First-principles data

OH-terminated α-cristobalite SiO<sub>2</sub>(101) bearing 4.9 single Si–OH groups per square nanometer, C atom (in a molecule with no bond to the surface; bonded to 3 H and O) of intact adsorbed SiMe3(OMe), coverage 0.61 × 10¹⁴ cm⁻²
functional: r2SCAN+rVV10
C–H bond length: 1.09 Å
C–O bond length: 1.43 Å
Δz above the uppermost heavy atom of the adsorbate-free surface: 1.7 Å

bare Si(100) slab with p(2×2) dimer buckling, C atom (in C2H5S; bonded to 2 H, C and S) of reacted EtSH (split into C2H5S (on Si) and H (on Si)), coverage 0.85 × 10¹⁴ cm⁻²
functional: r2SCAN+rVV10
remark: other products may be lower
C–H bond length: 1.09 Å
bond length d(C-C): 1.52 Å
C–S bond length: 1.84 Å
Δz above the uppermost heavy atom of the adsorbate-free surface: 2.3 Å